compound, case, method, remark, ΔE_seg from a substitutional site in bulk RuAl (negative = attractive) [eV]
Si substituting for Al at the Σ7 (321)[-111] symmetric tilt grain boundary in CsCl-type RuAl, "substituting on the most compressed Al site, one solute atom per 1.00 nm²", DFT (r2SCAN), not checked against measurements, -0.24